Calculated properties

HSE06 gives a missing nitrogen atom with 2 added hydrogen atoms near the GaN(0001)/Al₂SiO₅ interface (1.5 Å into the GaN from its (0001) gallium-face interface with Al₂SiO₅ (interface 1)) (remark: one site in one model; its depth differs with its charge; this method missed its lab check) an isotropic Ga-69 hyperfine coupling constant of the atom with the largest spin density, charge state 0 of 2313.5 MHz. PBE0-D3(BJ)//ωB97X-D3(BJ) gives the gas-phase ion-pair formation e⁻ + As(iPr)3 → As(iPr)2⁻ + iPr⁺ + e⁻ (remark: not checked against measurements) a 0 K thermochemical threshold energy of 8.84 eV. RPBE-D3//r²SCAN+rVV10 predicts that the BCl₃/amorphous Al₂O₃ adsorption system with a bare substrate (molecularly adsorbed at 0.90 per nm²) (remark: not checked against measurements; one small patch, and a learned potential made the glass; at best metastable, as a reacted form is lower in r2SCAN+rVV10; a bond of the surface opens) has an E_ads (negative for stable adsorption) of -1.74 eV. r²SCAN-D4//ωB97X-D3(BJ) predicts that the pre-reaction complex of the gas-phase insertion Nb(CH₃)₃Cl₂ + SiF₂ → Nb(SiF₂CH₃)(CH₃)₂Cl₂ (multiplicity: singlet) (remark: not checked against measurements) has a H_rel (298 K, separated reactants as zero) of -21.6 kJ/mol. HSE06 on r²SCAN geometries gives a Ga atom (bonded to 4 O; 3.93 Å from the defect) at an O vacancy holding one H (charge -1; as H on metal; the missing O was bonded to 2 In and 2 Ga; nearest metals In at 1.8 Å, Ga at 2.0 Å, In at 2.1 Å, Ga at 2.5 Å and Ga at 3.7 Å) in amorphous In-Ga-O with In:Ga = 1:2 (remark: such values missed their lab check; a learned potential made the glass; metals trap two of the electrons, and in HSE06 such forms are almost never as stable as charge +1; the sign means little, as η is near 1) a NQCC C_Q for Ga-71 of -26.9 MHz. HSE06 predicts that Ti on Al's site next to Y on Al's site in wurtzite AlN (P63mc) (charge -1, spin 1, about Cs symmetry, nucleus: Y with 5 N at 2.12 to 2.80 Å, part of the defect, 3.11 Å from the atom with the most spin) has an integrated spin magnetization in the atom's Voronoi volume of 0.056 electrons, an integrated p spin density inside the atomic PAW sphere of 0.006 electrons, a d-projected spin magnetization within the atom's PAW sphere of 0.048 electrons and a f-orbital spin population in the atom's PAW sphere of 0.005 electrons. PBEsol predicts that vacancy-mediated indium diffusion on the gold sublattice in fcc Au (path: the lowest for long-range travel) has a diffusion energy barrier of 0.64 eV. PBE0-D3(BJ) on r²SCAN+rVV10 geometries gives one HCl molecule in amorphous GeS2 (at one cell's bottleneck, centred 2.37 Å from the nearest atom of the undisturbed glass, closest contact H to S 2.01 Å) (remark: not checked against measurements; a learned potential made the glass; for the intact gas, which may also react with the glass) a permeation barrier (highest point on the lowest-barrier path through the glass, relative to the free gas) of 0.15 eV and an activation energy for diffusion, from the most stable site to the top of the easiest path through the glass of 0.55 eV. r²SCAN on r²SCAN+rVV10 geometries gives a free-standing (010) film of 10 cation layers cut from β (C2/m) Ga2O3 (indexed on a 12.2 × 3.0 × 5.8 Å cell, with 3 × (O added as a peroxide) on each face per 69 Å² cell) (remark: not checked against measurements) a γ_surf (mean of both faces, relative to the crystal and free O2 at 0 K) of 1.9 J/m², an excess energy over bulk β (C2/m) and free O₂ at 0 K of 411.9 meV per cation, a ΔE per O added as peroxide (from bare film + O₂, ΔE < 0 favourable) of 0.549 eV and an absolute vacuum-level difference between the two surfaces of 0.00 eV. r²SCAN molecular dynamics predicts that the recoil ejection of HfCl4 from the surface of amorphous HfO₂ (6.7 OH per nm²) after substitution of Cl for OH at 6.7 per nm² (outward-normal kick to the whole HfCl₄ group incl. shared ligands, 2 Hf-O and 4 Cl-Hf bonds to the surface, Hf 2.37 Å below the highest atom, 1.19 nm² cell, 0 K) (remark: not checked against measurements; may be off, as the trajectory didn't conserve energy well; a learned potential made the glass; the threshold for a recoil of one of its atoms alone could be quite different) has a threshold energy for recoil ejection of 11.4 eV and a ratio of the threshold recoil energy Tth to the fixed-atom removal energy E_rem of 0.87. PBEsol on HSE06 geometries gives the aluminum–hafnium complex (Al_{Y}–Hf_{Y}) in cubic Y₂O₃ (charge 0, spin 1/2, on the Y site with 6 O at a mean 2.28 Å and the Y site with 6 O at a mean 2.28 Å, about C1 symmetry, nucleus: O with 1 Hf at 2.08 Å and 3 Y at 2.27 to 2.33 Å, 4.16 Å from the atom with the most spin) a ¹⁷O isotropic hyperfine coupling constant of -13.0 MHz, a ¹⁷O anisotropic HFCC A_aniso (A∥ = A_iso + 2A_aniso) of -1.97 MHz, an e²qQ/h for ¹⁷O of -0.88 MHz and an integrated spin magnetization in the atom's Voronoi volume of 0.048 electrons. rev-vdW-DF2 gives CF adsorbed on Ru(0001) with a precoverage of 3.9 CN nm⁻² (1.02 nm² of surface per periodic cell) a q_Bader(ads) of -0.40 e, a work function shift upon adsorption of 0.03 eV and a top harmonic vibrational frequency of the adsorbed species of 1183 cm-1. PBE0-D3(BJ)//ωB97X-D3(BJ) gives the gas-phase ligand exchange WH(CH3)5 + AlH3 → WH2(CH3)4 + AlH2(CH3) (remark: not checked against measurements; the saddle lies below the separated products) an enthalpic barrier at 298 K from infinitely separated reactants along the singlet reaction path of -125.9 kJ/mol. LC-ωPBE-D3(BJ)/SMD//B3LYP-D4 with no outer waters predicts that the reaction [Ag(NO₃)(H₂O)₃] + NO₃⁻ ⇌ [Ag(NO₃)₂(H₂O)₂]⁻ + H₂O in aqueous solution (ligand, in any protonation state: nitrate) (remark: the same calculation in ωB97M-V/SMD missed its lab check; the method's mean absolute error on like measurements is 10.4 log units) has a common logarithm of the equilibrium binding constant at 25 °C of -1.3. ωB97X-D3(BJ) predicts that the reactant complex of the gas-phase abstraction Co(EtCp)2 + OH → Co(cyclo[C(CHCH3)CHCHCHCH])(EtCp) + H2O (spin triplet) has an entropy minus the summed entropies of the isolated reactants, all at 1 bar and 298 K of -129.8 J/(mol K), a d(Co–O) of the additional bond between the reactants of 1.79 Å, an order of the additional cobalt-oxygen bond between the two reacting species from Mayer analysis of 1.08, a Hirshfeld charge of the first reactant fragment of 0.24 e and a summed atomic spin populations Σρ_spin of the reactant 1 fragment of 1.89. LAK on r²SCAN geometries predicts that a Ga atom (with a share of the trapped electrons; neighbours O at 1.90, 1.97, 1.97 and 2.00 Å; nearest metal Ga at 2.91 Å; 1.83 Å from the defect) at an O vacancy (charge 0; the missing O was bonded to 1 In and 2 Ga; nearest metals In at 1.6 Å, Ga at 1.8 Å, Ga at 2.1 Å, In at 2.9 Å and In at 3.6 Å) in a-InGaZnO (In:Ga:Zn = 2:3:1) (remark: such values missed their lab check; a learned potential made the glass) has a NQCC C_Q for Ga-71 of 23.1 MHz and an asymmetry parameter of the nuclear quadrupole interaction of 0.18. optB88-vdW//rev-vdW-DF2 gives the reaction MoOBr* → MoO* + Br* on Mo/Si-terminated tetragonal MoSi2(110) (remark: this method puts whole depositions too far uphill) a ΔrE for separately adsorbed species of 1.20 eV. r²SCAN molecular dynamics predicts that one impact of a neutral 50 eV Ar atom on monolayer graphene in vacuum (projectile launched 55° from the normal, aimed to miss one top-layer carbon atom by 1.92 Å and another by 1.27 Å, 0 K substrate, depths taken from the highest host atom, negative above it) (remark: one trajectory, not a mean) has a ΔE_pot at 126 fs of 11.38 eV. a mean-field microkinetic model on optB88-vdW//rev-vdW-DF2 (worse than guessing on published processes) gives thermal ALD of ZrAl3 on Al-terminated D023-ZrAl3(110) from ZrCpCl3, then Al(CH3)3, then H2 (doses: 10 Pa for 2 s then 100 Pa for 10 s then 100 Pa for 10 s, with 5 s purges) (remark: this model missed its lab check; the model has no sink for the precursor's carbon, so any that stays limits growth; the cycles deposit an excess of the co-reactant's metal, with solid C favoured; the co-reactant alone keeps depositing its own metal) a net per-cycle Al growth at 400 °C of 1.4 atoms/nm² and a net per-cycle Zr growth at 400 °C of 0.021 atoms/nm². r²SCAN+rVV10 predicts that a shorted capacitor of wurtzite AlN (0001) between TiC(110) electrodes (8 cation planes thick, rock-salt TiC strained to fit the film, single domain) (remark: not checked against measurements) has a second in-plane principal strain ε2 of the electrode lattice-matched to the film (tension positive) of 1.5 % and a maximum principal strain of the electrode matched to the film (tensile positive) of 3.6 %. r2SCAN gives diffusion of interstitial helium in TiSi₂ (#63) (highest saddle point on the [001] migration path, He adjacent to 2 Ti and 4 Si) an energy ħω of the lower of the two He modes transverse to the diffusion path (frozen lattice) of 71 meV and an energy ħω of the higher of the two He modes transverse to the diffusion path (frozen lattice) of 90 meV. PBEsol predicts that polar orthorhombic (Pca21) Hf0.5Zr0.5O2 with Gd on 12.5% of the cation sites, Si on 6.25% of the cation sites and compensating vacancies on 3.12% of the O sites (stress-free, one quasi-random Hf13Zr13Gd4Si2O62 cell) (remark: a more distorted form of the stress-free polar phase is lower) has a one third of the trace of the static dielectric tensor at fixed strain of 26.4, a static dielectric tensor component ε11 at fixed strain, with 1 along the long axis a of 21.9, a constant-strain static dielectric constant, b-axis component of 27.0 and a static dielectric constant parallel to the polarization axis c at constant strain of 30.2. PBEsol gives the band of the antisymmetric C-H stretch of CH2 bonded to C and O (the higher in wavenumber of 2 such; one mode per cell) at the reacting site after the step O-HfCl3* + glycol → O-HfCl2(OCH2CH2OH)* + HCl (earlier: HfCl4 binds at O-H and loses Cl as HCl) on α-cristobalite SiO₂(101) with a single-silanol density of 4.9 nm⁻² (cell covering 1.6 square nanometres) (remark: such values missed their lab check in r2SCAN+rVV10; another conformer than in r2SCAN+rVV10; the product may have lower forms) a harmonic vibrational frequency of 3020 cm-1. r2SCAN predicts that the scandium–scandium complex (Sc_{Ti}–Sc_{Ti}) in tetragonal SrTiO₃ (charge 0, atom: Sc with 6 O at 2.02 to 2.09 Å, part of the defect) has a ground-state Bader charge of Sc of 2.05 e. PBEsol on r²SCAN geometries gives sodium on the silicon site (Na_{Si}) in NbSi₂ (#180) (chemical-potential range limited by precipitation of the pure elements or by vacancies forming spontaneously, without other compounds as competing phases) (remark: not checked against measurements) a heat of solution of bulk sodium at the Nb-rich limit of 2.55 eV and a heat of solution of bulk sodium at the Si-rich limit of 3.54 eV. LAK on r²SCAN geometries gives heavily doped ZnTe (F-43m) with 3.12% substitution of Te by N ([N] = 5.6×10²⁰ cm⁻³) (neutral dopants in a periodic supercell, lattice constants fixed at the undoped r2SCAN+rVV10 values, without SOC) (remark: not checked against measurements) an EV(doped) − EV(undoped) with the host cores aligned of -0.005 eV, a valence-band-edge spectral weight after doping of 94 %, an atom-projected weight of N at the valence band edge EV of 1.4 %, a doping-induced conduction band edge shift (aligned at the host cores) of -0.516 eV, a fraction of spectral weight preserved at the conduction band edge of 51 % and a CBM weight on N of 5.1 %. BEEF-vdW on rescaled rev-vdW-DF2 geometries predicts that substitutional W at the Si site 2.6 Å below the Si/Ti-terminated Ti₅Si₃(0001) surface (remark: the same calculation in rev-vdW-DF2 missed its lab check on pure metals) has a formation energy of substitutional W on the Si site (referenced to the elemental solids) of 2.89 eV. ωB97X-D3(BJ) gives the gas-phase ligand exchange MoH(O)2I + SiH4 → MoH2(O)2 + SiH3I a r(Mo–I) of the reacting bond in the first reactant of 2.57 Å, a Mo-I Mayer BO (reacting bond, reactant 1) of 1.12, a Mo partial charge in the first reactant (Hirshfeld scheme) of 0.79 e, a bond distance d(Si–H) (reactant 2, reacting bond) of 1.48 Å, a Mayer bond order of the reacting Si-H bond in the second reactant of 0.96 and a net atomic charge of Si in the second reactant from Hirshfeld analysis of 0.29 e. LC-ωPBE predicts that a dangling bond on an N atom bonded to two Si and one Ga, near Si₃N₄/polar-Al₀.₂₅Ga₀.₇₅N interfaces (1.1 Å into the amorphous Si3N4 from interface 1, the metal face, (0001), of Al0.25Ga0.75N against Si3N4, total charge 0, reaction: N• + H2 → N-H + H) (remark: one path at one site in one model; not checked against measurements) has a reaction energy referenced to isolated reactants, with the products fully separated of 0.13 eV. PBEsol on r²SCAN geometries predicts that Os migration by the vacancy mechanism in Ru2Al3 (I4/mmm) (on Al's site, paired with a vacancy of Al) (remark: the same calculation in r2SCAN missed its lab check; an upper bound) has a diffusion activation energy at constant vacancy concentration of 0.38 eV. HSE06-D3//r²SCAN+rVV10 gives acetylacetone (enol) adsorbed on bare monoclinic ZrO2(001) (coverage 0.93 per nm², intact) (remark: the surface is metastable, as it has a lower form; at best metastable, as a reacted form is lower in r2SCAN+rVV10; a bond of the surface opens) an E_ads (negative for stable adsorption) of -2.95 eV. harmonic transition-state theory on RPBE//rev-vdW-DF2 gives the reaction SiHCl3* → SiHCl2* + Cl* on Si-terminated tetragonal WSi2(112) precovered with 4.8 CH3 per nm² (1.24 nm² cell) (remark: the barrier may be too high, as the path starts above the reactants' lowest state; the layer rearranges into a higher form than its reference, and a lower one may exist) a log10 of the reactive uptake coefficient at 300 °C, excluding site blocking by the layer of -29.2.